Simulation summary

Task: estimate the r²SCAN result for PmKF4 in No. 123.
Answer: separation between the STH level and the top of the valence band 4.32 eV and energy gain upon hole self-trapping 1.58 eV

Q: What does VASP (PBE, half hole) give for HO–Si–Si(O)–F dimers at +0.5% strain?
A: The O 1s chemical shift is -0.31 eV and the Si 2p core-level shift of the right atom is 1.28 eV.